DFT results

- C5H5Br2N in Pca21, under an applied pressure of 3 GPa: r2SCAN+D3(BJ) lowest optical phonon at the zone centre (negative if imaginary) 15.33 cm⁻¹
- Pt4Zr3Sb4 in I-42m: PET-OMat-S (machine-learned potential) lowest optical phonon at the zone centre (negative if imaginary) 87.30 cm⁻¹